| Compound | Space group | Case | Functional | Remark | Cleavage energy [J/m²] |
|---|---|---|---|---|---|
| WSSe | P-3m1 | freestanding sheet, 1 layer | PBE+D3(BJ) | - | 0.57 |
| Mg2H2O3 | P-3m1 | freestanding sheet, 2 layers | PBE+D3(BJ) | - | 0.57 |
| WMoS2Te2 | Cm | sheet, 2 layers | PET-OMAD-S+D3(BJ) (machine-learned potential) | - | 0.88 |
| alpha-GeSe | Pnma | freestanding sheet, 3 layers | rev-vdW-DF2 | doubtful | 0.46 |
| tetragonal BiOI | P4/nmm | sheet, 1 layer | r²SCAN+D3(BJ) | - | 0.27 |
| MoSSe | P63mc | freestanding sheet, 2 layers | PBE+D3(BJ) | - | 0.61 |
| GaS | R-3m | freestanding sheet, 3 layers | vdW-DF-C09 | - | 0.40 |
| InTe | R3m | freestanding sheet, 2 layers | PBE+D3(BJ) | - | 0.32 |